With r²SCAN, we obtain for the (110) surface of cubic lanthanum aluminum oxide (La3AlO) (#221) an E_surf of 1.08 J/m².
With r²SCAN, we obtain for fluorite-type RaF2 an elastic shear modulus of 22 GPa and an E of 59 GPa.
Calculations on rhombohedral Ba2SrTeO6 (#148) with Meep, on r²SCAN with the gap of HSE06 yield a WGP extinction ratio at λ = 193 nm of 5.1 dB and a wire-grid pass-axis transmission (193 nm) of 70 %.
With HSE06, we obtain for rhombohedral barium strontium oxide (BaSrO2) (#166) a calculated minimum direct energy gap of 4.00 eV and a calculated fundamental gap including spin–orbit effects of 3.94 eV.
With HSE06, without spin-orbit coupling, we obtain for Ca5PN5 (Pbcm) (wavelength: 280, thickness: 2000, diameter: 50, bias: 3, gap: HSE06, bands: semilocal) a calculated energy gap of the photodiode's absorbing layer of 2.94 eV.
Calculations on tetragonal bismuth scandium telluride (BiSc4Te3) (#139) with r²SCAN+rVV10 yield a net spin moment of 0.00 μB per atom.
Calculations on rhombohedral aluminum titanium nitride (AlTiN2) (#166) with isotropic Eliashberg theory in r²SCAN yield a superconducting Tc within the isotropic approximation to Eliashberg theory of 2.3 K.
Calculations on LiLa2MoO6 (P21/c) with Meep, on r²SCAN+U with the gap of HSE06 yield an extinction ratio of the wire grid at 365 nm of 0.4 dB and a wire-grid polarizer transmittance at 365 nm of 96 %.
With r²SCAN, we obtain for tetragonal barium cobalt oxide (Ba3CoO5) (#130) (temperature: 300, grain: 50) (remark: without scattering by spins) a largest principal value of the r2SCAN BTE lattice thermal conductivity tensor at 300 K of 1.29 W/(m·K), an isotropic average of the lattice thermal conductivity tensor at 300 K without isotopic disorder (phonon Boltzmann equation, r2SCAN meta-GGA) of 1.27 W/(m·K), a κL along a at 300 K (BTE, r2SCAN) of 1.25 W/(m·K), a lattice contribution to the thermal conductivity along b at 300 K (Boltzmann transport, r2SCAN meta-GGA) of 1.25 W/(m·K) and a c-axis lattice thermal conductivity at 300 K from the Boltzmann transport equation with r2SCAN of 1.29 W/(m·K).
Calculations on the (001) surface of tetragonal calcium aluminum oxide (Ca3Al2O6) (#139) with r²SCAN yield an ionization potential of 4.42 eV.
Calculations on monoclinic intermetallic SrMgIn2 (#11) (no spin) with r²SCAN+rVV10 yield an E_form of -0.41 eV per atom.
Calculations on the (103) surface of tetragonal strontium rhodium phosphide (SrRh2P2) (#139) with PBEsol yield a vacuum work function of 3.97 eV.
Calculations on the (121) surface of orthorhombic calcium manganese oxide (CaMnO3) (#62) with r²SCAN+U yield an ionization potential of 6.64 eV.
With r²SCAN, we obtain for the (013) surface of orthorhombic hafnium rhodium silicide (HfRhSi) (#62) a vacuum work function of 4.29 eV.
With r²SCAN, we obtain for tetragonal intermetallic In8Sn(001) (#139) a vacuum work function of 4.02 eV.
Calculations on orthorhombic intermetallic Ca3In4Sn (#63) with r²SCAN+rVV10 yield an E_form of -0.59 eV per atom.